Simulation summary

ScPtGa5 [P4/mmm]; r²SCAN; maximum ρλ over the transport axes: 25.4 ×10⁻¹⁶ Ω m²
La2ZnN2 [I4/mmm]; r²SCAN; interband imaginary permittivity ε″ at 0.5 eV: 18; interband imaginary permittivity ε″ at 0.75 eV: 20; interband imaginary permittivity ε″ at 1 eV: 19; interband imaginary permittivity ε″ at 1.25 eV: 14; interband imaginary permittivity ε″ at 1.5 eV: 8.6; interband imaginary permittivity ε″ at 2 eV: 2.5
Ag2MgScF7 [Imm2]; r2SCAN shifted to the HSE06 gap; static refractive index n(0): 1.55; electronic contribution to the dielectric constant: 2.40; 589 nm refractive index: 1.56; Δn(λ → ∞): 0.006; optical birefringence at 589 nm: 0.005; Abbe number V_d: 62
Zn2Ga6Al3 [R-3m]; r²SCAN; hyperbolic window width: 0.00 eV; mean imaginary part of the interband dielectric function from 800 to 2500 nm: 114
LiMgAuSn [F-43m]; r²SCAN; C11: 76.1 GPa; C12: 68.1 GPa; C44: 49.2 GPa
Ca2LaZn2Ga2 [R-3m]; r²SCAN; L* value: 78; color coordinate a*: 2; CIE 1976 b* coordinate: 5; C* (CIELAB color): 5
ScTiCuZn [F-43m]; r²SCAN; 3d orbital population per Sc atom (occupied states): 2.1; scandium 3d band centre (filled states only, Fermi level at zero): -1.77 eV; 3d orbital population per Ti atom (occupied states): 3.0; titanium 3d band centre (filled states only, Fermi level at zero): -1.32 eV; 3d orbital population per Cu atom (occupied states): 9.7; copper 3d band centre (filled states only, Fermi level at zero): -3.24 eV
K3Ag2Cl7 [I4/mmm]; r2SCAN+rVV10; interband imaginary permittivity ε″ at 3 eV: 0.40; interband imaginary permittivity ε″ at 5 eV: 0.01